Crystal & Symmetry & Method & Result \\
\hline
CaPtSi & No. 187 & PBEsol & formation energy -0.92 eV per atom \\
Ba5Ga & No. 123 & isotropic Eliashberg theory in PBEsol & superconducting temperature by isotropic Eliashberg theory 2.5 K \\